DFT results

Y5Sn3 (P63/mcm), (10-11) surface, ending in Y over Sn by r2SCAN -> work function φ 3.3 eV